WRh3 [I4/mmm], (100) surface, 7.6 Å film / DFT (r2SCAN) / work function φ 4.92 eV
Fe4PdNi5 (1 1 0) [Pmmm, No. 47], t_film = 4.1 Å / PBEsol+SOC / work function φ 4.98 eV
CoCrP2 (0 1 0) [P21/m, No. 11], t_film = 10.7 Å / DFT (PBEsol) / work function φ 4.79 eV
Ti2PdZn [I4/mmm], (100) surface, 5.8 Å film / mBEEF / work function φ 4.03 eV
La2Y2Ge2O [I4/mmm], (100) surface, 11.3 Å film / DFT (r2SCAN) / work function φ 2.97 eV
FeIn2Se4 [I-42m], (101) surface, 5.1 Å film / DFT (LDA) / work function φ 5.03 eV
TiTa4Mn5 (1 1 0) [P4/mmm, No. 123], t_film = 4.3 Å / DFT (PBEsol) / work function φ 4.50 eV
ordered Hf0.5Zr0.5B2 (11-20) [P6/mmm, No. 191], t_film = 6.3 Å / BEEF-vdW / work function φ 4.38 eV